Simulation summary

At the B2GP-PLYP-D3(BJ)//ωB97X-D3(BJ) level, dissociative electron ionisation of an isolated OAc molecule into CH3CO⁺, atomic oxygen and 2 outgoing electrons (parent molecule: the neutral radical of the acetato ligand) (remark: not checked against measurements) shows a thermochemical threshold energy at 0 K of 11.24 eV.

According to B2GP-PLYP-D3(BJ)//ωB97X-D3(BJ), the CF2 + Br⁻ channel of DEA to gaseous CF2Br (remark: not checked against measurements) has a thermochemical threshold energy at 0 K of -1.80 eV.